crystal	space group	system	theory	remark	result
monoclinic silica (SiO₂)	No. 15	under uniaxial strain of +1.5% in the [001] direction	BKS (force field)	doubtful: it relaxed to a cell whose proportions differ from the given one's by over 8%	energy relative to the unstrained structure 0.715 meV atom⁻¹; uniaxial stress (tension positive) 1.142 GPa
Y6GaAlN8	C2/m	-	GGA-PBE	doubtful: it includes the strain energy of another functional's geometry	heat of formation -1.33 eV per atom